Calculated properties

compound & space group & system & method & remark & interstitial O–vacancy binding energy without zero-point correction (positive = attractive) [eV] & O–vacancy binding energy (relative to interstitial O, positive for attraction, with r2SCAN ZPE correction) [eV] \\
\hline
niobium disilicide & P6$_{2}$22, no. 180 & O at a vacancy trap on the Nb sublattice, O at a site neighboring 3 Si & PBEsol on rescaled r2SCAN geometries & not checked against measurements & 1.62 & 1.62 \\
tantalum disilicide & P6$_{2}$22, no. 180 & O at a vacancy trap on the Si sublattice, O at a site neighboring 1 Si & r2SCAN+rVV10 on rescaled r2SCAN geometries & not checked against measurements & 1.71 & 1.72 \\